Calculated properties

## In-Ga-Zn oxide (amorphous, 5:1:6 metal atomic ratio), O atom (bonded to 1 In and 3 Zn; 3.11 Å from the defect) at interstitial H (charge -1; as a hydroxyl; nearest metals Zn at 2.3 Å, In at 2.6 Å, In at 2.8 Å, Zn at 2.9 Å and In at 2.9 Å)
r2SCAN meta-GGA results
remark: not checked against measurements; a learned potential made the glass; it may ionize in a larger cell; metals trap two of the electrons, and in HSE06 such forms are almost never as stable as charge +1; without the cell's charged background, about 0.2 eV higher per unit of positive charge; with the core hole its sign may differ
initial-state O 1s binding-energy shift (relative to its element's mean in the defect-free film): 0.19 eV
initial-state O 1s binding-energy shift (relative to the same atom without the defect): -0.10 eV

## gas-phase reaction Hf(NMe2)3 → Hf(NMe2)2 + NMe2
r2SCAN-D4//PBE0-D3(BJ) results
remark: not checked against measurements
bond dissociation enthalpy at 298 K: 358.3 kJ/mol

## elementary step HCOOH* → CHOH* + O* on CO-covered Ru(0001) with 9.8 preadsorbed CO per nm², 1.02 nm² cell
harmonic transition-state theory on optB88-vdW//rev-vdW-DF2 results
remark: the same calculation in rev-vdW-DF2 missed its lab check on clean surfaces' barriers; any barrier to entering the layer is left out
log10 of the reaction probability per collision from the gas (300 °C, if the layer doesn't block it): -7.8

## gaseous Ru(allyl)I(CO)3, name: (allyl)tricarbonyliodoruthenium
binary-encounter-Bethe (BEB) theory on Hartree-Fock orbitals with an ωB97M-V threshold results
remark: not checked against measurements; Hartree-Fock's electronic state may differ from DFT's
peak total electron-impact ionization cross section: 24.5 Å²
electron energy at the peak of the ionization cross section: 76 eV

## F at the coincidence interface of W(001) with TiN(001), most stable interstitial site, one solute atom per 0.80 nm², matched at 8:9 surface cells, rotated by 45°, TiN strained by -0.2% and -0.2%
r2SCAN meta-GGA results
remark: not checked against measurements; an idealized interface, with no sites tried inside the TiN
segregation energy from a substitutional site in bulk W (negative if bound): -5.17 eV

## substitutional W on the Al site at the Σ3 (112)[1$\bar{1}$0] symmetric tilt grain boundary of CsCl-type IrAl, one solute atom per 0.88 nm²
r2SCAN meta-GGA results
remark: not checked against measurements
segregation energy from a substitutional site in bulk IrAl (negative if bound) (most stable site): -1.53 eV

## In-Ga-Zn oxide (amorphous, 10:1:1 metal atomic ratio), O atom (bonded to 3 In; 3.75 Å from the defect) at interstitial H (charge -1; as a hydroxyl; nearest metals Ga at 2.4 Å, In at 2.8 Å, In at 3.0 Å, In at 3.1 Å and In at 3.1 Å)
r2SCAN meta-GGA results
remark: not checked against measurements; a learned potential made the glass; metals trap two of the electrons, and in HSE06 such forms are almost never as stable as charge +1; includes a lasting rearrangement of the glass; without the cell's charged background, about 0.2 eV higher per unit of positive charge; with the core hole its sign may differ
initial-state O 1s binding-energy shift (relative to its element's mean in the defect-free film): -0.32 eV
initial-state O 1s binding-energy shift (relative to the same atom without the defect): -0.06 eV

## amorphous SiOₓ with x = 1.5 (modelled as Si44O66), reaction Si-Si + NH3 → Si-NH2 + H-Si of one molecule with one Si-Si bond, at one 2.42 Å bond picked for a low transition state, with the attacked Si bonded to 2 O and 2 Si, and the leaving Si to 2 O and 2 Si at angles of 102°, 111° and 117° to the bond
r2SCAN on r2SCAN+rVV10 geometries results
remark: the same calculation in r2SCAN+rVV10 missed its lab check on reaction energies; the glass is a bond-switching model
reaction energy (from the free gas and the empty glass, negative if favourable): -1.02 eV

## Mo3Al (space group Pm-3n), Al vacancy
RPBE + dilute-defect thermodynamics with r2SCAN vibrations results
remark: the same calculation in r2SCAN missed its lab check on diffusion in compounds
log10 of the equilibrium concentration per lattice site at 400 °C (stoichiometric crystal): -21.5
log10 of the equilibrium concentration per lattice site at 400 °C (0.2 at.% excess Al): -25.8
log10 of the equilibrium concentration per lattice site at 400 °C (0.2 at.% excess Mo): -17.2

## SiO$_{2}$(101) (α-cristobalite, single SiOH: 4.9 nm⁻²), Hf atom (in Cl3H2Hf2O3; bonded to 3 O, and to 2 O of the surface) of the adsorbed product of the step Hf-O-H* + HfCl4 → Hf-O-HfCl3* + HCl (earlier: HfCl4 binds at O-H and loses Cl as HCl, then H2O replaces the grafted group's Cl with OH, releasing HCl (three times)), coverage 0.61 per nm²
r2SCAN ΔSCF on r2SCAN+rVV10 geometries results
remark: its lab check passed, but had no case like this; its calibration, in a metal, may not carry over; the product may have lower forms; less sure for a transition metal in a compound
core-level Hf 4f7/2 binding energy (from the vacuum level of the adsorbate-free surface, calibrated to one measured line): 23.10 eV

## the coincidence interface of Al(111) with Al-terminated α-Al2O3(0001), matched at 3:1 surface cells, rotated by 30°, Al2O3 strained by 2.8% and 2.8%
RPBE results
remark: not checked against measurements; an idealized interface
work of cleaving inside the Al, leaving its interfacial layer attached: 1.45 J/m²

## clean a-HfO$_{2}$, etch step CH3Cl(g) → CH3 (on 1 O) + Cl (on 1 Hf) (CH3Cl breaking its C-Cl bond), 1.19 nm² cell
HSE06-D3(BJ)//r2SCAN+rVV10 results
remark: not checked against measurements; one patch of a glass that a learned potential made
activation barrier (from the adsorbed state): 1.50 eV
transition-state energy (relative to the separated reactants): 0.43 eV
reverse barrier: 2.29 eV